{"compound": "bare (110)-oriented molybdenum surface", "system": "ordered monolayer of the phosphonic acid C6H6F9O3P (R-PO(OH)2 → RPO3H* + ½ H2, R = 1H,1H,2H,2H-perfluorohexyl), coverage 2.38 molecules nm⁻², 1 per surface cell", "method": "r²SCAN+rVV10 on rev-vdW-DF2 geometries", "remark": "not checked against measurements", "reaction energy per molecule relative to the uncoated surface and gas-phase molecules (negative = favorable) [eV]": -3.41, "work function of the bare surface [eV]": 4.76}
{"compound": "bare Ru(0001)", "system": "ordered monolayer of the thiol C11H22S (R-SH → RS* + ½ H2, R = undec-10-enyl), 3.97 molecules per nm², 1 per cell", "method": "rev-vdW-DF2", "remark": "not checked against measurements", "reaction energy per molecule relative to the uncoated surface and gas-phase molecules (negative = favorable) [eV]": -2.99, "area-normalised energy of reaction between the uncoated substrate and the vapour (negative when exothermic) [eV/nm²]": -11.9, "work function of the bare surface [eV]": 5.34}
{"compound": "bare (100)-oriented copper surface", "system": "ordered monolayer of the carboxylic acid C3H6O2 (R-COOH → RCOO* + ½ H2, R = ethyl), coverage 3.94 molecules nm⁻², 1 per surface cell", "method": "r²SCAN+rVV10 on rev-vdW-DF2 geometries", "remark": "not checked against measurements", "reaction energy per molecule relative to the uncoated surface and gas-phase molecules (negative = favorable) [eV]": -1.30, "work function of the bare surface [eV]": 4.66}
{"compound": "clean (-111) surface of monoclinic HfO2", "system": "ordered monolayer of the phosphonic acid C12H11O3P (R-PO(OH)2 → RPO3H* + H*, R = biphenyl-4-yl, H* on a surface anion), coverage 4.58 molecules nm⁻², 2 per surface cell", "method": "r²SCAN+rVV10 on rev-vdW-DF2 geometries", "remark": "not checked against measurements; a proton has passed between the heads, so the equation gives their average form", "reaction energy per molecule relative to the uncoated surface and gas-phase molecules (negative = favorable) [eV]": -3.48}
{"compound": "bare (0001)-oriented α-Al2O3 substrate", "system": "ordered monolayer of the thiol C8H18S (R-SH → RS* + H*, R = octyl, H* on a surface anion), coverage 5.11 molecules nm⁻², 1 per surface cell", "method": "rev-vdW-DF2", "remark": "not checked against measurements", "reaction energy per molecule relative to the uncoated surface and gas-phase molecules (negative = favorable) [eV]": -2.01, "area-normalised energy of reaction between the uncoated substrate and the vapour (negative when exothermic) [eV/nm²]": -10.3}
{"compound": "bare (111)-oriented iridium surface", "system": "ordered monolayer of the carboxylic acid C19H38O2 (R-COOH → RCOO* + ½ H2, R = octadecyl), coverage 3.93 molecules nm⁻², 1 per surface cell", "method": "optB88-vdW on rev-vdW-DF2 geometries", "remark": "not checked against measurements; a thicker slab probably binds a little more strongly", "reaction energy per molecule relative to the uncoated surface and gas-phase molecules (negative = favorable) [eV]": -2.92}
{"compound": "Ge(100)-(2×1):H with one H per dimer Ge", "system": "ordered monolayer of the alkene C8H8 (Ge-H* + R-CH=CH2 → Ge-CH2CH2R*, R = phenyl), coverage 3.13 molecules nm⁻², 2 per surface cell", "method": "r²SCAN+rVV10 on rev-vdW-DF2 geometries", "remark": "not checked against measurements", "reaction energy per molecule relative to the uncoated surface and gas-phase molecules (negative = favorable) [eV]": -1.61}